Computed values

formula; space group; case; functional; density of states N(E) averaged over approximately EF ± 0.4 eV [states/eV per atom]
orthorhombic Sc₂Ru₂GeSi; Pmn2₁; on the lattice of Y2Ru2GeSi; LAK; 0.679